DFT results

When a mitrofanovite Pt3Te4(0001) slab is calculated with r2SCAN+rVV10, the E_surf is 0.3 J/m^2.
When the (001) face of ruthenium zinc arsenide (Ru2ZnAs2) in P-4c2 is calculated with r2SCAN, the E_surf is 1.2 J/m^2.
When a HfZrSe2S4(001) slab in Pm is calculated with r2SCAN+rVV10, the E_surf is 0.2 J/m^2.
We ran r2SCAN on an intermetallic Ca2Ir3In(01-12) slab in R-3m and found that its E_surf is 1.3 J/m^2.
When the (11-23) face of Pb2ZrTiO6 (PZT 50/50) in R3m is calculated with r2SCAN (remark: may be polar), the E_surf is 1.2 J/m^2.
When a BeGeN2(010) slab in Pna2_1 is calculated with r2SCAN, the E_surf is 2.1 J/m^2.
We ran r2SCAN on a ScGeO(101) slab in P4/nmm and found that its E_surf is 0.9 J/m^2.
We ran r2SCAN on an intermetallic Co3Ni(111) slab in Pm-3m and found that its E_surf is 2.3 J/m^2.
We ran r2SCAN+rVV10 on a Sn3TeSe2(101) slab in P2_1/c and found that its E_surf is 0.3 J/m^2.
When the (02-21) surface of NiTe in R3m (no spin) is calculated with r2SCAN, the E_surf is 0.5 J/m^2.
We ran r2SCAN+rVV10 on the (114) face of sodium iron aluminum hydride (NaFeAlH6) in P4_2/mmc (treated as non-magnetic) and found that its E_surf is 0.5 J/m^2.
When the (111) face of ZnCo2O4 (zinc cobaltite) in Fd-3m (treated as non-magnetic) is calculated with r2SCAN, the E_surf is 2.3 J/m^2.